Computed values

When the (10-10) surface of AcI3 (P-6, no. 174) is calculated with r2SCAN+rVV10, the surface formation energy is 0.09 J m⁻². We ran r2SCAN on the (114) surface of Zn3GeAs2S2 (P-4m2, no. 115) and found that its surface formation energy is 0.58 J m⁻². We ran r2SCAN on the (312) surface of MnCo5Pt4 (Cmcm, no. 63) and found that its surface formation energy is 1.97 J m⁻². We ran r2SCAN on the (12-2) surface of BaRh2Se4 (P21/m) and found that its surface formation energy is 0.55 J m⁻². We ran r2SCAN on the (331) surface of half-Heusler MgCuSb (F-43m) and found that its surface formation energy is 0.94 J m⁻². When the (11-1) surface of NaBi15O8F32 (P1, no. 1) is calculated with r2SCAN+rVV10 (remark: may be polar), the surface formation energy is 0.51 J m⁻². When the (001) surface of ThNbGe (P4/nmm, no. 129) is calculated with r2SCAN, the surface formation energy is 1.10 J m⁻². When the (001) surface of TiTa3PbB4 (Immm) is calculated with r2SCAN, the surface formation energy is 0.32 J m⁻². When the (20-21) surface of LiSr2AsSe (P6_3/mmc, no. 194) is calculated with r2SCAN+rVV10 (remark: may be polar), the surface formation energy is 0.82 J m⁻². When the (11-23) surface of YRh2 (P6_3/mmc, no. 194) is calculated with r2SCAN, the surface formation energy is 1.94 J m⁻². When the (10-11) surface of BaLa12Mn3Al4S28 (P3, no. 143) is calculated with r2SCAN, the surface formation energy is 0.54 J m⁻². We ran r2SCAN on the (100) surface of PbNb2O6 (C2/c, no. 15) and found that its surface formation energy is 0.53 J m⁻².